DFT results

Crystal & Symmetry & System & Theory & Remark & Fermi-contact hyperfine coupling a for silicon-29 [MHz] & ²⁹Si dipolar hyperfine coupling T (A∥ = a$_{iso}$ + 2T) [MHz] \\
\hline
4H-silicon carbide & P6$_3$mc, #186 & complex of vanadium on the silicon site and boron on the silicon site, 4H polytype, charge -1, spin 1/2, on the hexagonal site of Si and the quasi-cubic site of Si, about C1 symmetry, nucleus: Si with 4 C at 1.87 to 1.90 Å, 3.2 Å from the atom with the most spin & HSE06 hybrid DFT & the isotropic part lacks core polarization & -25.9 & -1.78 \\
beta-silicon nitride & P6$_3$/m, #176 & Bi$_{Si}$ defect, charge 0, spin 1/2, about Cs symmetry, nucleus: Si with 4 N at 1.69 to 1.76 Å, 3.97 Å from the atom with the most spin & r2SCAN on HSE06 geometries & this charge is never the stable one; the isotropic part lacks core polarization & 4.89 & -0.89 \\
silicon & - & (Co$_{i}$ + Zn$_{Si}$) complex, charge 0, spin 1/2, about Cs symmetry, nucleus: Si with 3 Si at 2.33 to 2.35 Å, 1 Co at 2.59 Å and 1 Zn at 2.60 Å, 2.59 Å from the atom with the most spin & DD-PBE0 on HSE06 geometries & the ground state is unsure; may be spin-contaminated; the isotropic part lacks core polarization & 25.5 & 20.2 \\
sinoite (disilicon dinitride oxide) & - & (N$_{O}$ + C$_{N}$) complex, charge -1, spin 1/2, about C1 symmetry, nucleus: Si with 1 O at 1.63 Å, 2 N at 1.73 Å and 1 C at 1.79 Å, 1.79 Å from the atom with the most spin & DD-PBE0 on HSE06 geometries & the isotropic part lacks core polarization & 36.3 & -1.65 \\
zircon-type hafnium silicate & - & La$_{Hf}$ defect, charge 0, spin 1/2, about C1 symmetry, nucleus: Si with 4 O at 1.59 to 1.65 Å, 1.65 Å from the atom with the most spin & r2SCAN on HSE06 geometries & the defect's images may have set the spin's place; the isotropic part lacks core polarization & 24.1 & -0.69 \\
α-quartz SiO2 & P3221 & Al on Si's site next to interstitial K, charge +1, spin 1/2, about C1 symmetry, nucleus: Si with 4 O at 1.59 to 1.67 Å, 1.67 Å from the atom with the most spin & PBEsol on HSE06 geometries & HSE06, which gave the structure, may spread the hole too far; the isotropic part lacks core polarization & 17.7 & -0.66 \\